Simulation summary

* NaTlS3 in Cm, neutral S-on-Tl antisite, 30-atom cell: DFT-PBEsol average outward movement of the atoms coordinating the defect site -0.002 Å, largest displacement of a host atom 1.122 Å
* VTaC2 in P4mm, neutral vanadium on the Ta site (site 2 of 3), 48-atom host supercell: DFT-r2SCAN average outward movement of the atoms coordinating the defect site -0.034 Å, largest displacement of a host atom 0.117 Å
* LiAlSe2 (lithium aluminum diselenide) in Pna21, neutral Al-site vacancy (VAl), 32-atom host supercell: DFT-HSE06 average outward movement of the atoms coordinating the defect site -0.337 Å, largest displacement of a host atom 0.851 Å
* Mg8SiGe3 in Pm-3m, neutral Ge-site vacancy (VGe), 24-atom host supercell: DFT-r2SCAN average outward movement of the atoms coordinating the defect site -0.039 Å, largest displacement of a host atom 0.039 Å